Crystal & Space group & Case & Theory & V/N [Å³/atom] \\
\hline
hexagonal intermetallic CoCu & P-6m2 & P = 2 GPa & MEAM (force field) & 11.5 \\